First-principles data

Within DFT-PBEsol, Pt8NiPd [P4/m, tetragonal] (remark: without LO-TO splitting) is found to have a top zone-centre optical mode of 206 cm⁻¹.

Within EAM (force field), PtCo2Al [I-4m2, tetragonal] (remark: without LO-TO splitting) is found to have a top zone-centre optical mode of 314 cm⁻¹.

CdSnPAs [I212121, orthorhombic] was studied in DFT (LDA) (remark: without LO-TO splitting), where its top zone-centre optical mode equals 327 cm⁻¹.

hafnium diselenide [R-3m, rhombohedral] (at 1 GPa) was studied in rev-vdW-DF2 (remark: without LO-TO splitting), where its top zone-centre optical mode equals 216 cm⁻¹.

Within GFN1-xTB (tight binding), Ga5PAs3Sb [R3m] (+2.25% uniaxial strain along [11-20]) (remark: without LO-TO splitting) is found to have a top zone-centre optical mode of 312 cm⁻¹.

Within hybrid DFT (HSE06), Co2AlGe2 [P-3m1, trigonal] (+2% equibiaxial strain in (0001), other strain components zero) (remark: without LO-TO splitting) is found to have a top zone-centre optical mode of 328 cm⁻¹.

NaAlBiH [P63mc, hexagonal] was studied in WC (remark: without LO-TO splitting), where its top zone-centre optical mode equals 1601 cm⁻¹.

Within r2SCAN+D3(BJ)-ATM, ordered Rb0.75K0.25I [Cmmm, orthorhombic] (remark: without LO-TO splitting) is found to have a top zone-centre optical mode of 108 cm⁻¹.

HfZrSnC [P63mc, hexagonal] was studied in MACE-MPA-0 (machine-learned potential) (remark: without LO-TO splitting), where its top zone-centre optical mode equals 462 cm⁻¹.

Within hybrid DFT (HSE06), TiNbPd2 [P4/mmm, tetragonal] (remark: without LO-TO splitting) is found to have a top zone-centre optical mode of 275 cm⁻¹.

MgHf3O4 [Pm-3m] (on the lattice of MgHf3N4) was studied in DFT (r2SCAN) (remark: without LO-TO splitting), where its top zone-centre optical mode equals 407 cm⁻¹.

ordered ScP0.25As0.75 [Cmmm, orthorhombic] (-1.5% strain applied along the [010] axis) was studied in DFT-PBEsol (remark: without LO-TO splitting), where its top zone-centre optical mode equals 322 cm⁻¹.

Within DFT-PBEsol, LaLu3O6 [Pmn21, orthorhombic] (+1% (100) biaxial strain) (remark: without LO-TO splitting) is found to have a top zone-centre optical mode of 582 cm⁻¹.

Within hybrid DFT (HSE06), Ca2BiBr [R-3m] (+2% uniaxial strain along [0001], other dimensions held) (remark: without LO-TO splitting) is found to have a top zone-centre optical mode of 198 cm⁻¹.

Within DFT-PBEsol, LaAlTe2 [Pm, monoclinic] (-2.4% strain applied along the [001] axis) (remark: without LO-TO splitting) is found to have a top zone-centre optical mode of 288 cm⁻¹.

LaCuSe2 [Pmma] was studied in MACE-MPA-0 (machine-learned potential) (remark: without LO-TO splitting), where its top zone-centre optical mode equals 297 cm⁻¹.